Simulation summary

NiCu6Zn in P4/mmm, neutral Ni-on-Zn antisite, 32-atom cell by r2SCAN meta-GGA => mean outward shift of the defect site's first shell of neighbours -0.025 Å, largest shift of a host atom 0.025 Å
Ge$_2$LaRu$_2$Sr in #99, neutral V$_{\mathrm{Sr}}$, supercell size: 24 atoms by r2SCAN meta-GGA => mean outward shift of the defect site's first shell of neighbours -0.015 Å, largest shift of a host atom 0.050 Å
FeMnSi in #156, neutral Si$_{\mathrm{Fe}}$ (next to 2 Mn and 6 Si), supercell size: 36 atoms by r2SCAN meta-GGA (remark: not the ground state; doubtful) => mean outward shift of the defect site's first shell of neighbours 0.083 Å, largest shift of a host atom 0.129 Å
Al$_4$CuRu in #123, neutral Ru$_{\mathrm{Al}}$, supercell size: 24 atoms by r2SCAN meta-GGA => mean outward shift of the defect site's first shell of neighbours -0.012 Å, largest shift of a host atom 0.258 Å